Simulation summary

We ran GGA-PBEsol on SiGeO4 [C2] (remark: doubtful: the cell and its end members may not have kept one structure) and found that its mixing enthalpy with respect to Ibam SiO2 and Ibam GeO2 is 8.615 meV atom⁻¹.